We ran PBEsol on the CuMoNi (11-20) surface [P-6m2, hexagonal] (6.1 Å film) and found that its theoretical bandgap is 0.00 eV.